Calculated properties

Formula & Theory & Remark & Result \\
\hline
the reaction OSiO* → SiO* + O* on Mo(110) & harmonic transition-state theory on rev-vdW-DF2 & this method missed its lab check on barriers & log10 of the forward rate constant in s⁻¹ at 200 °C 10.9; log10 of the forward rate constant in s⁻¹ at 300 °C 11.3; log10 of the forward rate constant in s⁻¹ at 400 °C 11.5; common logarithm of the rate constant of the back reaction in s⁻¹ per site, at 300 °C and unit coverages 6.3 \\
HCN* → CH* + N* on Ru(0001) & harmonic transition-state theory on optB88-vdW//rev-vdW-DF2 & the same calculation in rev-vdW-DF2 missed its lab check on barriers & log10 of the forward rate constant in s⁻¹ at 200 °C 6.6; log10 of the forward rate constant in s⁻¹ at 300 °C 7.7; log10 of the forward rate constant in s⁻¹ at 400 °C 8.5; common logarithm of the rate constant of the back reaction in s⁻¹ per site, at 300 °C and unit coverages -2.1; log10 of the reactive sticking coefficient at 300 °C 0.0 \\
Mo(NH3)Cl2* dissociation to Mo(NH2)Cl2* and H* on the Mo/N termination of β-Mo2N(001) & harmonic transition-state theory on optB88-vdW//rev-vdW-DF2 & the same calculation in rev-vdW-DF2 missed its lab check on barriers; a much lower path may exist & log10 of the forward rate constant in s⁻¹ at 200 °C 0.2; log10 of the forward rate constant in s⁻¹ at 300 °C 2.4; log10 of the forward rate constant in s⁻¹ at 400 °C 3.9; common logarithm of the rate constant of the back reaction in s⁻¹ per site, at 300 °C and unit coverages -1.8 \\
CH3NCH2* → CH3NCH* + H* on Rh(111) & harmonic transition-state theory on optB88-vdW//rev-vdW-DF2 & the same calculation in rev-vdW-DF2 missed its lab check on barriers & log10 of the forward rate constant in s⁻¹ at 200 °C 9.0; log10 of the forward rate constant in s⁻¹ at 300 °C 9.8; log10 of the forward rate constant in s⁻¹ at 400 °C 10.4; common logarithm of the rate constant of the back reaction in s⁻¹ per site, at 300 °C and unit coverages 6.8; log10 of the reactive sticking coefficient at 300 °C 0.0 \\
CH3CHC(O)CHCHCHCH* → CH3CHC(O)CHCHCHC* + H* on Ir(111) & harmonic transition-state theory on rev-vdW-DF2 & this method missed its lab check on barriers & log10 of the forward rate constant in s⁻¹ at 200 °C 8.7; log10 of the forward rate constant in s⁻¹ at 300 °C 9.5; log10 of the forward rate constant in s⁻¹ at 400 °C 10.1; common logarithm of the rate constant of the back reaction in s⁻¹ per site, at 300 °C and unit coverages 8.2 \\
COOH(ads) → CO2(ads) + H(ads) on Si-terminated tetragonal WSi2(112) & harmonic transition-state theory on rev-vdW-DF2 & this method missed its lab check on barriers & log10 of the forward rate constant in s⁻¹ at 200 °C 12.6; log10 of the forward rate constant in s⁻¹ at 300 °C 12.7; log10 of the forward rate constant in s⁻¹ at 400 °C 12.8; common logarithm of the rate constant of the back reaction in s⁻¹ per site, at 300 °C and unit coverages 4.4 \\
elementary step Ti(CH3)* + * → Ti(CH2)* + H* on C54-TiSi2(111) with Si termination & harmonic transition-state theory on RPBE//rev-vdW-DF2 & the barrier may be too low, as DFT didn't follow the whole path & log10 of the forward rate constant in s⁻¹ at 200 °C -2.0; log10 of the forward rate constant in s⁻¹ at 300 °C 0.3; log10 of the forward rate constant in s⁻¹ at 400 °C 1.9; common logarithm of the rate constant of the back reaction in s⁻¹ per site, at 300 °C and unit coverages 6.4 \\
*CH3CH2CH2CH → *CH3CH2CH2C + *H on the Al/Sc-terminated Al3Sc(111) facet & harmonic transition-state theory on optB88-vdW//rev-vdW-DF2 & the same calculation in rev-vdW-DF2 missed its lab check on barriers & log10 of the forward rate constant in s⁻¹ at 200 °C 1.8; log10 of the forward rate constant in s⁻¹ at 300 °C 3.8; log10 of the forward rate constant in s⁻¹ at 400 °C 5.2; common logarithm of the rate constant of the back reaction in s⁻¹ per site, at 300 °C and unit coverages 6.7 \\
the reaction P2* → 2 P* on Si-terminated NbSi2(10-12) & harmonic transition-state theory on optB88-vdW//rev-vdW-DF2 & the same calculation in rev-vdW-DF2 missed its lab check on barriers; the surface itself rearranges & log10 of the forward rate constant in s⁻¹ at 200 °C 5.3; log10 of the forward rate constant in s⁻¹ at 300 °C 6.6; log10 of the forward rate constant in s⁻¹ at 400 °C 7.6 \\
step in which adsorbed Ta(CH3)3Cl and adsorbed Al(CH3)2Cl2 react to give adsorbed Ta(CH3)4Cl and adsorbed Al(CH3)Cl2 on Al-terminated Al3Ta(110) & harmonic transition-state theory on rev-vdW-DF2 & this method missed its lab check on barriers; the saddle is only one stage's, and another may be higher; DFT didn't follow the whole path & log10 of the site-normalized forward rate constant in s⁻¹ at unit coverages, 200 °C -9.5; log10 of the site-normalized forward rate constant in s⁻¹ at unit coverages, 300 °C -5.9; log10 of the site-normalized forward rate constant in s⁻¹ at unit coverages, 400 °C -3.4; common logarithm of the rate constant of the back reaction in s⁻¹ per site, at 300 °C and unit coverages 0.1 \\
fragmentation Ta(NH)Cl5(a) → TaCl5(a) + NH(a) on (10-11)-oriented ε-TaN with nitrogen termination & harmonic transition-state theory on RPBE//rev-vdW-DF2 & further bonds break past the saddle & log10 of the forward rate constant in s⁻¹ at 200 °C 2.1; log10 of the forward rate constant in s⁻¹ at 300 °C 4.2; log10 of the forward rate constant in s⁻¹ at 400 °C 5.6; common logarithm of the rate constant of the back reaction in s⁻¹ per site, at 300 °C and unit coverages -7.6 \\
the reaction RhCl(PF3)* → RhCl* + PF3* on Si-terminated MnP-type RhSi(011) (axes b < a < c) & harmonic transition-state theory on optB88-vdW//rev-vdW-DF2 & the same calculation in rev-vdW-DF2 missed its lab check on barriers; a much lower path may exist & log10 of the forward rate constant in s⁻¹ at 200 °C -2.7; log10 of the forward rate constant in s⁻¹ at 300 °C -0.1; log10 of the forward rate constant in s⁻¹ at 400 °C 1.8; common logarithm of the rate constant of the back reaction in s⁻¹ per site, at 300 °C and unit coverages 4.1 \\
*CH2N → *HCN + *H on the N/Ti-terminated TiN(100) facet & harmonic transition-state theory on rev-vdW-DF2 & this method missed its lab check on barriers & log10 of the forward rate constant in s⁻¹ at 200 °C 3.1; log10 of the forward rate constant in s⁻¹ at 300 °C 4.7; log10 of the forward rate constant in s⁻¹ at 400 °C 5.9; common logarithm of the rate constant of the back reaction in s⁻¹ per site, at 300 °C and unit coverages 13.1 \\
the reaction MoO(OH)Cl2* → MoOCl2* + OH* on Si-terminated tetragonal MoSi2(112) & harmonic transition-state theory on optB88-vdW//rev-vdW-DF2 & the same calculation in rev-vdW-DF2 missed its lab check on barriers & log10 of the forward rate constant in s⁻¹ at 200 °C 11.8; log10 of the forward rate constant in s⁻¹ at 300 °C 12.0; log10 of the forward rate constant in s⁻¹ at 400 °C 12.1; common logarithm of the rate constant of the back reaction in s⁻¹ per site, at 300 °C and unit coverages 6.1 \\